Simulation summary

TiAg₂Te₃ [C2/m, monoclinic]; r2SCAN+rVV10; electron effective mass along the b axis 0.68 m₀; effective mass of electrons at an angle of 14° to [101] 1.5 m₀; effective electron mass at 33° to the c direction 7.9 m₀
MgMn₂P₂O₈ [C2, monoclinic]; r2SCAN+U; electron effective mass along the b axis 0.48 m₀; effective electron mass at 18° to the c direction 0.51 m₀; conduction-band effective mass 18° off the bc-plane normal 0.57 m₀
ErPmK₂Te₄ [P2/m, monoclinic]; r2SCAN+rVV10; electron effective mass along the b axis 0.41 m₀; conduction-band effective mass at 2° from the a axis 0.47 m₀; effective electron mass at 2° to the ab-plane normal 0.79 m₀
NiGeO3 [Pmma]; r2SCAN+U; electron effective mass along the b axis 0.31 m₀; me* along a 0.36 m₀; c-axis electron effective mass 0.37 m₀
Fe₆Ba₇S₁₄ [C2/c, monoclinic]; r2SCAN+rVV10; conduction-band effective mass at 6° from the a axis 17 m₀; electron effective mass along the b axis 21 m₀
AuFeBr₄ [P4̄2c, tetragonal]; r2SCAN+U+rVV10; electron eff. mass (ab plane) 7.4 m₀; c-axis electron effective mass 11 m₀
NpICl₃ [P2₁/m, monoclinic]; r2SCAN+rVV10; electron effective mass along the b axis 5.2 m₀
Tl₂Li₂SeS₃ [C2, monoclinic]; r²SCAN; conduction-band effective mass 15° off the bc-plane normal 0.35 m₀; effective electron mass m*e (⊥ to that direction) 0.28 m₀
Rb₃Ge₂Br₅Cl₂ [I4/mmm, tetragonal]; r2SCAN+rVV10; electron eff. mass (ab plane) 0.16 m₀; c-axis electron effective mass 16 m₀
ZrCoCa₂O₆ [P2₁/c, monoclinic]; r2SCAN+U; me* along a 0.61 m₀; electron effective mass along the b axis 0.64 m₀; me* (⊥ ab) 2.1 m₀
SrTlSbI₆ [P312, trigonal]; r2SCAN+rVV10; electron eff. mass (ab plane) 0.89 m₀; c-axis electron effective mass 0.47 m₀
CuVO3F [P-1]; r²SCAN; effective mass of electrons at an angle of 14° to [11̄0] 1.2 m₀; effective mass of electrons at an angle of 11° to [101] 12 m₀; effective mass of electrons at an angle of 6° to [111̄] 21 m₀